Simulation summary

| Compound | Symmetry | Case | Theory | Remark | Result |
|---|---|---|---|---|---|
| NbWCo4 | F-43m | - | r²SCAN | doubtful: it includes the strain energy of another functional's geometry | heat of formation 0.05 eV per atom |
| AgHgIn6 | P-6m2 | ε_biax = -1% in the (0001) plane | PET-MAD-S 1.6 (machine-learned potential) | doubtful: it relaxed to a cell whose proportions differ from the given one's by over 8% | atomic volume 24.3 Å^3/atom |
| BaVSe3 | P63/mmc | no spin | LDA | - | density of states within about 0.2 eV of the Fermi energy 0.952 states/eV per atom |
| Al3O6Sc | R-3 | - | GGA-PBEsol | - | softest optical mode frequency at q = 0 (negative if unstable) 218.2 1/cm; one-third of the trace of the high-frequency dielectric tensor 3.533 |
| ordered Sc0.5In0.5N | R-3m | - | WC | - | theoretical direct band gap 2.425 eV |
| Si8Ta7Zr | Pmmm | - | revTPSS | - | density of states within about 0.4 eV of the Fermi energy 0.397 states/eV per atom |
| wurtzite aluminum nitride | - | - | PET-OMat-S (machine-learned potential) | - | softest optical mode frequency at q = 0 (negative if unstable) 231.0 1/cm |
| ordered Sc0.25Al0.75N | Cm | +2% (100) biaxial strain, out-of-plane dimension fixed | r²SCAN | - | theoretical direct band gap 3.962 eV |